Simulation summary

According to r2SCAN ΔSCF on r2SCAN+rVV10 geometries, a C atom (in C8H20N2OTa; bonded to 2 H, N and C; one of 2 alike) of the adsorbed product of the step O-Ta(NtBu)(NEt2)2* + H2O → O-Ta(NtBu)(NEt2)(OH)* + HNEt2 (earlier: Ta(NtBu)(NEt2)3 binds at O-H and loses NEt2 as HNEt2) on hydroxylated monoclinic HfO2(-111), with 2.3 terminal OH and 2.3 bridging OH per nm² (coverage 0.76 per nm²) (remark: its lab check passed, but had no case like this; the product may have lower forms) has a C 1s core ionization energy (relative to the vacuum level of the surface with no adsorbate, calibrated using one experimental peak) of 290.99 eV.

According to PBEsol ΔSCF on r2SCAN+rVV10 geometries, a C atom (in C2H8NSi; bonded to 3 H and C) of the adsorbed product of the step O-SiH2(NEt2)* → O-SiH2(NHEt)* + CH2=CH2 (earlier: SiH2(NEt2)2 binds at O-H and loses NEt2 as HNEt2) on a-SiO2 with OH coverage of 4.1 nm⁻² (surface coverage 0.69 nm⁻²) (remark: its lab check passed, but had no case like this; one small patch, and a learned potential made the glass; the surface is metastable, as it has a lower form; the product may have lower forms) has a C 1s core ionization energy (relative to the vacuum level of the surface with no adsorbate, calibrated using one experimental peak) of 290.11 eV.